[r2SCAN ΔSCF on r2SCAN+rVV10 geometries] β-Si3N4 (0001) with surface densities of 6.0 nm⁻² for NH2 and 6.0 nm⁻² for NH, surface N atom (bonded to 2 Si, and to Al of the adsorbate; 1.4 Å below the adsorbate-free surface's top heavy atom) beside the adsorbed product of the step N-H* + AlMe2(OiPr) → N-AlMe(OiPr)* + CH4, θ = 0.67 nm⁻² (remark: its lab check passed, but had no case like this; the product may have lower forms): BE(N 1s) relative to E_vac of the surface prior to adsorption (single-line experimental calibration) = 399.92 eV, XPS chemical shift of N 1s from the substrate component = -0.50 eV, ΔBE_initial(N 1s) vs. substrate peak = -0.55 eV, core-hole screening contribution to the N 1s BE shift relative to the substrate signal = 0.05 eV
[DFT (r2SCAN)] monoclinic hafnium(IV) oxide, Ta(i) center, total magnetic moment 0 μB for q = +1 and 1 μB for q = 0 (remark: this method missed its lab check): donor level (0/+1) above Ev = 3.79 eV, donor level (0/+1) below Ec = 0.80 eV
[binary-encounter-Bethe (BEB) theory on Hartree-Fock orbitals with an ωB97M-V threshold] gaseous SnCl2(NCMe), name: (acetonitrile)dichlorotin (remark: not checked against measurements): total electron impact ionisation cross-section at 70 eV = 15.9 Å², total electron impact ionisation cross-section at 100 eV = 15.2 Å², total electron impact ionisation cross-section at 200 eV = 11.8 Å², total electron impact ionisation cross-section at 500 eV = 6.77 Å², total electron impact ionisation cross-section at 1000 eV = 4.07 Å²
[r2SCAN+rVV10] bare W(110) slab, HfCl4 adsorbed on a full inhibitor layer of N,N-dimethylaniline (bound by PhNMe2 → C8H10N* + ½ H2; 2.0 per nm²), in-plane cell area 1.48 nm²: shortest distance from the molecule's Cl to the surface's W = 2.82 angstrom, shortest distance from the molecule's Hf to an inhibitor's C = 2.23 angstrom, h(Hf) of the precursor above the uppermost heavy atom of the unperturbed layer = 0.9 angstrom, total Bader charge of the adsorbed molecule = -0.29 e